First-principles data

formula  space group  system  functional  remark  result  experiment
Sb2Se3  -  sheet  GGA-PBEsol  -  conduction band minimum below the vacuum level 4.56 eV  -
CuAl3  C2/m  (010) surface plane, film thickness 8.4 Å  GGA-PBEsol  doubtful  density of states within about 0.2 eV of the Fermi energy 0.349 states/eV per atom  -
TiO2  P6222  -  vdW-DF-cx  doubtful  hole effective mass (harmonic mean over directions) 1.666 mₑ  TiO2 (anatase, I41/amd): hole mass = 0.8 m_e (298 K)
paraguanajuatite (Bi2Se3)  -  2D sheet, 2L  RPBE  -  ionisation energy 5.47 eV  -
Ti2NbAl3  P-3m1  In substituting for Al (11-fold site), 1 in 18  GGA-PBEsol  -  density of states within about 0.4 eV of the Fermi energy 0.672 states/eV per atom  -
Pd2SeS3  Pc  -  rev-vdW-DF2  doubtful: it relaxed to a cell whose proportions differ from the given one's by over 8%  heat of formation -0.37 eV/atom  -
Al2TeSe  R3m  2D sheet, 3L  PBE+D3(BJ)  -  calculated minimum direct band gap 1.682 eV  -
InAlSTe2  -  2D sheet  GGA-PBEsol  -  density of states within about 0.4 eV of the Fermi energy 0.302 states/eV per atom  -
TaWC2  Pmm2  -  GGA-PBEsol  -  density of states within about 0.4 eV of the Fermi energy 0.556 states/eV per atom  -
Cu4TiS4  I-42m  (001) surface plane, film thickness 20.9 Å  GGA-PBEsol  -  conduction band minimum below the vacuum level 4.70 eV  -
Ta3Mn3Sb2  Pmm2  neutral tantalum-on-antimony antisite defect (TaSb) (site 1 of 2), 32 atoms/cell  r²SCAN  -  density of states within about 0.4 eV of the Fermi energy 0.824 states/eV per atom; spin polarisation of the electronic states near the Fermi level -2.63 %; net spin magnetic moment per cell 31.32 Bohr magnetons; largest local magnetic moment (spin contribution) 3.358 Bohr magnetons  -
HgLiTe  Pnma  -  GGA-PBEsol  -  heat of formation -0.45 eV/atom  -
FeNiB2  Pmn21  (010) surface, 5.2 Å film  GGA-PBEsol  doubtful  density of states within about 0.2 eV of the Fermi energy 0.937 states/eV per atom  -
TaVS4  P-6m2  antimony substitutional on tantalum (Sb_Ta), sublattice concentration 1/4  rev-vdW-DF2  doubtful: it includes the strain energy of another functional's geometry  substitutional energy 4.76 eV  -
WMn2B4  Immm  (010) surface plane, film thickness 7.7 Å  GGA-PBEsol  doubtful: it includes the strain energy of another functional's geometry  surface energy γ 3.63 J m-2  -
ThSc3As4  Pm-3m  neutral missing thorium atom (VTh), 32 atoms/cell  r2SCAN+rVV10  -  density of states within about 0.4 eV of the Fermi energy 0.198 states/eV per atom  -